| Crystal | Space group | Theory | Remark | Formation energy [eV atom⁻¹] |
|---|---|---|---|---|
| CaFeAuSi₂ | I-4m2 | OFR2 | not the ground state; doubtful: it includes the strain energy of another functional's geometry | -0.4 |